Simulation summary

TlLiS in P4/nmm, no. 129 was studied in r2SCAN+rVV10, where its density of states effective mass for electrons equals 0.78 m_0, its effective density of states in the conduction band at room temperature equals 1.7e+19 per cm³, its energy separation between the two lowest conduction bands equals 0.78 eV, its mh equals 0.79 m_0, its hole density-of-states effective mass equals 1.1 m_0 and its 300 K effective density of valence-band states NV equals 2.9e+19 per cm³.